Simulation summary

With r2SCAN meta-GGA, we obtain for H_i near Al2O3/As-terminated GaAs(001) (As-terminated lower (001) surface of GaAs adjoining Al2O3 (interface 2), 1.0 Å into GaAs, attached to 1 As when the charge is +1 and 1 As when it is -1) (remark: one site in one model; the same calculation in HSE06 missed its lab check) a (+1/-1) charge transition level above the VBM of GaAs of 0.73 eV.